Within r²SCAN, the (101) surface of SrCu4Sn2 in I4/mcm is found to have a specific surface energy of 1.0 J/m². Within r²SCAN, a (112) slab of ZnSO<sub>4</sub> (zinc sulfate) in I-4, no. 82 is found to have a specific surface energy of 0.5 J/m². Within r²SCAN, Sm<sub>3</sub>Cu<sub>4</sub>Sn<sub>4</sub>(011) in Immm, no. 71 is found to have a specific surface energy of 1.0 J/m². Within r²SCAN, Ir<sub>2</sub>Pd(01-13) in P-3m1, no. 164 is found to have a specific surface energy of 2.4 J/m². Within r²SCAN, the (310) surface of cubic perovskite SrTaO3 in Pm-3m is found to have a specific surface energy of 1.2 J/m². ScPt<sub>6</sub>Sb(001) in P4/mmm, no. 123 was studied in r2SCAN+rVV10, where its specific surface energy equals 1.7 J/m². Within r2SCAN+rVV10, BaMn<sub>2</sub>O<sub>4</sub>(110) in Pbcm, no. 57 is found to have a specific surface energy of 0.8 J/m². CsBC<sub>2</sub>F<sub>8</sub>(11-1) in P2<sub>1</sub>/m, no. 11 was studied in r²SCAN, where its specific surface energy equals 0.1 J/m². A (111) slab of Sr<sub>2</sub>P<sub>2</sub>O<sub>7</sub> (strontium pyrophosphate) in Pnma, no. 62 was studied in r2SCAN+rVV10, where its specific surface energy equals 0.8 J/m². Within r²SCAN, Gd<sub>2</sub>GaSn(111) in Amm2, no. 38 is found to have a specific surface energy of 1.0 J/m². Within r²SCAN, LaB<sub>5</sub>C(110) in P4mm, no. 99 is found to have a specific surface energy of 1.2 J/m². Within r²SCAN, Ca<sub>4</sub>Sb<sub>2</sub>S(211) in I-42d, no. 122 is found to have a specific surface energy of 0.7 J/m².